Simulation summary

compound & case & theory & remark & reaction energy of the conversion [eV] \\
\hline
bare bixbyite Y2O3(111) & reaction Y* + BBr3(g) → [1 B in Y's place]* + YBr3(g) at a top Y atom (originally bonded to 5 O), 1.94 nm² cell & rev-vdW-DF2//r2SCAN+rVV10 & not checked against measurements & 0.45 \\
pristine bixbyite In2O3(111) surface & reaction In* + BF3(g) → [1 B in In's place]* + InF3(g) at a top In atom (originally bonded to 5 O), 1.78 nm^2 surface supercell & HSE06-D3(BJ)//r2SCAN+rVV10 & not checked against measurements & 3.81 \\
amorphous HfO2 with an unpassivated surface & reaction Hf* + SiCl4(g) → [1 Si in Hf's place]* + HfCl4(g) at a top Hf atom (originally bonded to 5 O), 1.19 nm^2 surface supercell & ωB97M-V//r2SCAN+rVV10 & not checked against measurements; one patch of a glass that a learned potential made & 0.03 \\
pristine β-Ga2O3(010) & reaction Ga* + WF6(g) → [1 W in Ga's place, with 3 F adsorbed]* + GaF3(g) at a top Ga atom (originally bonded to 3 O), 1.37 nm^2 surface supercell & RPBE//r2SCAN+rVV10 & not checked against measurements; the surface is metastable, as it has a lower form & -2.63 \\
bare MgO(100) & reaction Mg* + TaCl5(g) → [1 Ta in Mg's place, with 3 Cl adsorbed]* + MgCl2(g) at a top Mg atom (originally bonded to 5 O), 1.41 nm² cell & rev-vdW-DF2//r2SCAN+rVV10 & not checked against measurements & -1.38 \\
clean wurtzite ZnO(10-10) surface & reaction Zn* + AlCl3(g) → [1 Al in Zn's place, with 1 Cl adsorbed]* + ZnCl2(g) at a top Zn atom (originally bonded to 3 O), 1.34 nm^2 surface supercell & HSE06-D3(BJ)//r2SCAN+rVV10 & not checked against measurements & -2.59 \\
bare (110) surface of rutile TiO2 & reaction Ti* + ZrCl4(g) → [1 Zr in Ti's place]* + TiCl4(g) at a top Ti atom (originally bonded to 5 O), 1.15 nm^2 surface supercell & HSE06-D3(BJ)//r2SCAN+rVV10 & not checked against measurements; sensitive to the slab's thickness & 0.04 \\
amorphous Al2O3 with an unpassivated surface & reaction Al* + BCl3(g) → [1 B in Al's place]* + AlCl3(g) at a top Al atom (originally bonded to 3 O), 1.11 nm^2 surface supercell & HSE06-D3(BJ)//r2SCAN+rVV10 & not checked against measurements; one patch of a glass that a learned potential made & -1.34 \\
pristine NiO(100) surface & reaction Ni* + BF3(g) → [1 B in Ni's place, with 1 F adsorbed]* + NiF2(g) at a top Ni atom (originally bonded to 5 O), 1.38 nm^2 surface supercell & rev-vdW-DF2//r2SCAN+rVV10 & not checked against measurements & 2.28 \\
bare monoclinic ZrO2(-111) & reaction Zr* + 2 Ga(CH3)3(g) → [2 Ga in Zr's place, with 2 CH3 adsorbed]* + Zr(CH3)4(g) at a top Zr atom (originally bonded to 6 O), 1.33 nm² cell & ωB97M-V//r2SCAN+rVV10 & not checked against measurements & 3.39 \\
pristine Cr2O3(01-12) surface & reaction Cr* + TiCl4(g) → [1 Ti in Cr's place, with 1 Cl adsorbed]* + CrCl3(g) at a top Cr atom (originally bonded to 5 O), 1.32 nm^2 surface supercell & rev-vdW-DF2//r2SCAN+rVV10 & not checked against measurements & -0.03 \\
bare CuO(111) & reaction Cu* + WF6(g) → [1 W in Cu's place, with 4 F adsorbed]* + CuF2(g) at a top Cu atom (originally bonded to 3 O), 1.39 nm² cell & HSE06-D3(BJ)//r2SCAN+rVV10 & not checked against measurements; r2SCAN+rVV10 distorts this crystal's cell & -0.44 \\
bare rutile SnO2(110) & reaction Sn* + 2 Al(CH3)3(g) → [2 Al in Sn's place, with 2 CH3 adsorbed]* + Sn(CH3)4(g) at a top Sn atom (originally bonded to 5 O), 1.29 nm² cell & r2SCAN+rVV10 & not checked against measurements; a state may be metastable; sensitive to the slab's thickness & -7.77 \\
amorphous SiO2 with 1.4 free OH per nm² & reaction Si* + HfCl4(g) → [1 Hf in Si's place]* + SiCl4(g) at a top Si atom (originally bonded to 4 O), 1.45 nm^2 surface supercell & ωB97M-V//r2SCAN+rVV10 & not checked against measurements; one patch of a glass that a learned potential made; the site is in a strained three-membered ring; the surface is metastable, as it has a lower form & 0.82 \\